First-principles data

Within r2SCAN, Mn at the Al position in monoclinic Al7BN8 in Cm, No. 8 (an ordered alloy, on the 4b site with 4 N neighbours at a mean 1.90 Å) is found to have a minimum Mn–N interatomic distance in charge state 0 of 1.95 Å, an off-center distance of the Mn dopant, charge state 0 of 0.11 Å, a minimum Mn–N interatomic distance in charge state -1 of 2.04 Å, an off-center distance of the Mn dopant, charge state -1 of 0.10 Å, a minimum Mn–N interatomic distance in charge state -2 of 2.05 Å and an off-center distance of the Mn dopant, charge state -2 of 0.29 Å.